Simulation summary

crystal	symmetry	case	functional	computed Eg [eV]	experimental value
rhombohedral CaGe2P2	R-3m	-1.6% (0001) biaxial strain	hybrid DFT (HSE06)	0.00	-
trigonal In6P2AsSb3	P3m1	-	PBEsol+D3(BJ)	0.00	-
rhombohedral MgAl2SiO6	R3	-	hybrid DFT (HSE06)	8.00	-
cubic La2FeAlSe6	Fm-3m	-	r2SCAN+rVV10	0.00	-
Ag2Zn2AlGaSe6	P1	-3% uniaxial strain along [010]	HISS	1.72	-
orthorhombic MgIrCuZn	Pmmm	-	hybrid DFT (HSE06)	0.00	-
orthorhombic MgHg2ZnTe4	Pmm2	-	hybrid DFT (HSE06)	1.13	-
cubic BeHg3S4	P-43m	-	hybrid DFT (HSE06)	1.35	-
Ga4TaNb3O16	C2	-3.6% uniaxial strain along [001]	GW (G₀W₀@r2SCAN)	4.92	-
fcc Ir	-	-1.5% (110) biaxial strain	rMS-RPBEl	0.00	unstrained Ir (fcc, Fm-3m): band gap = 0 eV (a metal, no gap)
Ca4MgTe4S	Immm	-	hybrid DFT (HSE06)	2.48	-
Co5Al7	Amm2	+4.5% shear strain between [100] and [010]	hybrid DFT (HSE06)	0.00	-